Crystal  System  Functional  Remark  N<sub>contacts</sub>/A for O(film)–Ir(electrode) [per nm²]  Length of the shortest contact between oxygen in the film and iridium in the electrode [Å]  Average O(film)–Ir(electrode) bond length [Å]  N<sub>contacts</sub>/A for Hf(film)–Ir(electrode) [per nm²]  Length of the shortest contact between hafnium in the film and iridium in the electrode [Å]  Average Hf(film)–Ir(electrode) bond length [Å]
Ir(111)/Pca2_1-Hf<sub>0.5</sub>Zr<sub>0.5</sub>O<sub>2</sub>(111)/Ir(111) junction in short circuit  6 cation planes thick, ordered alloy, fcc Ir strained to fit the film, abrupt single-domain model, polarization counted from cubic fluorite, with 1 O removed for each outermost cation at its top interface, polarized away from the top interface, at the interface that the polarization points away from  r2SCAN+rVV10  not checked against measurements  2.2  2.33  2.33  17.7  2.55  3.02